[DFT (PBE)] AgAl3 (C2/m), (100) surface, slab thickness = 9.6 Å: mean distance to the nearest neighbour = 2.788 Å, distance between the film's outermost nuclei = 7.227 Å, shortest distance between two atoms = 2.779 Å
[DFT (PBEsol)] LiNbO3-type MgO3Si: static dielectric constant = 13 [measured: MgO3Si (phase not stated): static permittivity = 6 (ceramic, at 1 MHz)]